Simulation summary

* interstitial H near the interfaces of HfO2 on an interfacial SiO2 layer on Si(001), 1.0 Å into the Si from interface 1, the upper (001) face of Si against SiO2, bonded to 2 Si at charge +1, bonded to 1 Si at charge -1: HISS (remark: one site in one model; shallow levels aren't counted; probably a metastable form; its depth differs with its charge) stable charge with the Fermi level at the VBM of Si 1 e, stable charge with the Fermi level at the CBM of Si -1 e
* interstitial H near the interface of SiO2 on Si(110), 1.5 Å into the Si from interface 1, bonded to 2 Si at charge +1, bonded to 1 Si at charge -1: HSE06 (remark: one site in one model; shallow levels aren't counted; its depth differs with its charge) stable charge with the Fermi level at the VBM of Si 1 e, stable charge with the Fermi level at the CBM of Si -1 e